Computed values

## O/Al(110) with 26.7 O atoms nm⁻² adsorbed on the originally clean surface, removal of one surface atom as AlO(g), A = 0.90 nm² per surface cell
r2SCAN+rVV10 results
remark: not checked against measurements; a rebuilt layer, which a real surface needn't reach; an upper bound
E_removal (easiest site found, any ligands from the surface): 8.11 eV

## HF/hydroxylated In2O3(111) (bixbyite, 2.3 HF per nm² adsorbed on a surface with 3.4 bridging OH per nm²), removal of one surface atom as H2O(g), A = 1.78 nm² per surface cell
r2SCAN+rVV10 results
remark: not checked against measurements; a rebuilt layer, which a real surface needn't reach; an upper bound
E_removal (easiest site found, any ligands from the surface): 1.38 eV

## hydroxylated β-Ga2O3(010), with 5.8 terminal OH and 5.8 bridging OH per nm², after replacing 2.9 OH per nm² by F, removal of one surface atom as GaF3(g), 1.37 nm² cell
HSE06//r2SCAN+rVV10 results
remark: not checked against measurements; an upper bound
E_removal (easiest site found, any ligands from the surface): 5.80 eV

## hydroxylated α-Al2O3(0001) (15.3 nm⁻² bridging OH) with 15.3 nm⁻² of the OH exchanged for Cl, removal of one surface atom as AlCl3(g), A = 1.37 nm² per surface cell
r2SCAN+rVV10 results
remark: not checked against measurements; a rebuilt layer, which a real surface needn't reach; an upper bound
E_removal (easiest site found, any ligands from the surface): 1.05 eV

## hydroxylated monoclinic HfO2(-111) with terminal and bridging OH coverages of 2.3 and 2.3 per nm², in which 4.6 OH per nm² have been replaced by Br, removal of one surface atom as HfBr4(g), A = 1.31 nm² per surface cell
HSE06//r2SCAN+rVV10 results
remark: not checked against measurements; an upper bound
E_removal (easiest site found, any ligands from the surface): 6.25 eV

## initially bare W(110), after adsorbing 4.7 O per nm², removal of one surface atom as WO3(g), 0.85 nm² cell
rev-vdW-DF2//r2SCAN+rVV10 results
remark: not checked against measurements; an upper bound
E_removal (easiest site found, any ligands from the surface): 10.68 eV

## fluorinated monoclinic ZrO2(-111) (restructured, F-bearing) after a surface uptake of 0.8 HF nm⁻², removal of one surface atom as ZrF4(g), A = 1.33 nm² per surface cell
rev-vdW-DF2//r2SCAN+rVV10 results
remark: not checked against measurements; a rebuilt layer, which a real surface needn't reach; an upper bound
E_removal (easiest site found, any ligands from the surface): 1.94 eV

## F-covered Si(100) at 6.8 F atoms/nm², starting from the clean p(2×2) buckled-dimer surface, removal of one surface atom as SiF4(g), A = 1.18 nm² per surface cell
HSE06//r2SCAN+rVV10 results
remark: not checked against measurements; an upper bound
E_removal (easiest site found, any ligands from the surface): 4.15 eV